crystal & symmetry & system & functional & remark & ΔH$_{f}$ [eV per atom] \\
\hline
rhombohedral PbCdSe$_{2}$ & R$\bar{3}$m & - & RPBE & doubtful: it includes the strain energy of another functional's geometry & -0.43 \\
monoclinic Sn$_{2}$Ge$_{2}$Se$_{2}$STe & Pm & - & rSCAN & doubtful: it includes the strain energy of another functional's geometry & -0.25 \\
HfPtS2Te2 & Pm & - & SevenNet-0 (machine-learned potential) & doubtful: it includes the strain energy of another functional's geometry & -0.73 \\
SnGeSi2O8 & P3 & - & SevenNet-l3i5 (machine-learned potential) & - & -2.10 \\
orthorhombic AuAlSe$_{2}$ & Pmn2$_{1}$ & 2D slab, 1-layer & PBE+D3(BJ) & - & -0.24 \\
rhombohedral GeSb$_{2}$SeTe$_{3}$ & R3m & 2D slab, 1-layer & PET-MAD-S 1.6 (machine-learned potential) & doubtful: it includes the strain energy of another functional's geometry & -0.11 \\
CsRbCd2Br6 & Fm-3m & - & DFT-LDA & doubtful: it includes the strain energy of another functional's geometry & -1.47 \\
orthorhombic SrCa$_{3}$Zn$_{2}$N$_{4}$ & Amm2 & - & PW91 & doubtful: it includes the strain energy of another functional's geometry & -0.67 \\
TaNbN2 & Imm2 & - & DFT-LDA & - & -1.54 \\
trigonal InGa$_{3}$Te$_{2}$Se$_{2}$ & P3m1 & - & DFT-LDA & doubtful: it includes the strain energy of another functional's geometry & -0.39 \\
hexagonal rubidium antimonide & - & - & revPBE+D3(BJ) & doubtful: it includes the strain energy of another functional's geometry & -0.34 \\
monoclinic TaZrTeS$_{3}$ & Pm & - & r2SCAN+rVV10 & doubtful: it includes the strain energy of another functional's geometry & -1.29 \\